DFT results

## MnBi2Se4 (C2/m, #12), 300 K
r2SCAN+rVV10 results
lattice thermal conductivity (a): 0.96 W/(m K)
lattice thermal conductivity (b): 1.6 W/(m K)
lattice thermal conductivity (c): 0.60 W/(m K)

## Na3Ca3GaP4 (P63mc), at 600 K
DFT (r2SCAN) results
lattice thermal conductivity (a): 1.1 W/(m K)
lattice thermal conductivity (b): 1.1 W/(m K)
lattice thermal conductivity (c): 1.2 W/(m K)

## TiLiK2As2 (Ibam, #72), 600 K
r2SCAN+rVV10 results
lattice thermal conductivity: 1.6 W/(m K)
isotopically pure lattice thermal conductivity: 1.6 W/(m K)
lattice thermal conductivity in 100 nm grains: 1.4 W/(m K)
lattice thermal diffusivity: 1.0 mm²/s
isochoric heat capacity: 1.62 MJ/(m³ K)
heat capacity weighted anharmonic linewidth percent of frequency: 3.0

## WLa3O6Cl3 (P6_3/m, #176), 600 K
DFT (r2SCAN) results
lattice thermal conductivity: 1.8 W/(m K)
isotopically pure lattice thermal conductivity: 1.8 W/(m K)
lattice thermal conductivity in 100 nm grains: 1.6 W/(m K)
lattice thermal diffusivity: 0.74 mm²/s
isochoric heat capacity: 2.42 MJ/(m³ K)
heat capacity weighted anharmonic linewidth percent of frequency: 4.0

## MoZnN2 (P6_3/mmc, #194), 300 K
DFT (r2SCAN) results
lattice thermal conductivity: 15 W/(m K)
isotopically pure lattice thermal conductivity: 16 W/(m K)
lattice thermal conductivity in 100 nm grains: 12 W/(m K)
lattice thermal diffusivity: 4.6 mm²/s
isochoric heat capacity: 3.17 MJ/(m³ K)
heat capacity weighted anharmonic linewidth percent of frequency: 1.3

## MoMgO4 (Cmcm, #63), 300 K
DFT (r2SCAN) results
lattice thermal conductivity: 7.9 W/(m K)
isotopically pure lattice thermal conductivity: 8.1 W/(m K)
lattice thermal conductivity in 100 nm grains: 5.7 W/(m K)
lattice thermal diffusivity: 3.4 mm²/s
isochoric heat capacity: 2.31 MJ/(m³ K)
heat capacity weighted anharmonic linewidth percent of frequency: 1.7

## NiSnP2O8 (P2_1/m, #11), 300 K
r2SCAN+U results
lattice thermal conductivity: 7.4 W/(m K)
isotopically pure lattice thermal conductivity: 7.4 W/(m K)
lattice thermal conductivity in 100 nm grains: 4.4 W/(m K)
lattice thermal diffusivity: 3.2 mm²/s
isochoric heat capacity: 2.33 MJ/(m³ K)
heat capacity weighted anharmonic linewidth percent of frequency: 1.4

## zinc-blende GaSb (F-43m, #216), 600 K
r2SCAN+rVV10 results
lattice thermal conductivity: 15 W/(m K)
isotopically pure lattice thermal conductivity: 16 W/(m K)
lattice thermal conductivity in 100 nm grains: 6.7 W/(m K)
lattice thermal diffusivity: 11 mm²/s
isochoric heat capacity: 1.44 MJ/(m³ K)
heat capacity weighted anharmonic linewidth percent of frequency: 1.2

## VBa2N3 (Cmce, #64), 300 K
DFT (r2SCAN) results
lattice thermal conductivity (a): 3.0 W/(m K)
lattice thermal conductivity (b): 1.4 W/(m K)
lattice thermal conductivity (c): 1.8 W/(m K)

## Ge3O4 (Pbam), at 300 K
DFT (r2SCAN) results
lattice thermal conductivity: 11 W/(m K)
isotopically pure lattice thermal conductivity: 11 W/(m K)
lattice thermal conductivity in 100 nm grains: 7.1 W/(m K)
lattice thermal diffusivity: 4.3 mm²/s
isochoric heat capacity: 2.50 MJ/(m³ K)
heat capacity weighted anharmonic linewidth percent of frequency: 1.9

## BaZnSe2O8 (R-3, #148), 600 K
DFT (r2SCAN) results
lattice thermal conductivity: 1.2 W/(m K)
isotopically pure lattice thermal conductivity: 1.2 W/(m K)
lattice thermal conductivity in 100 nm grains: 1.1 W/(m K)
lattice thermal diffusivity: 0.44 mm²/s
isochoric heat capacity: 2.74 MJ/(m³ K)
heat capacity weighted anharmonic linewidth percent of frequency: 7.0

## hexagonal Gd2O2S (P-3m1), at 600 K
DFT (r2SCAN) results
lattice thermal conductivity (a): 7.3 W/(m K)
lattice thermal conductivity (b): 7.3 W/(m K)
lattice thermal conductivity (c): 5.2 W/(m K)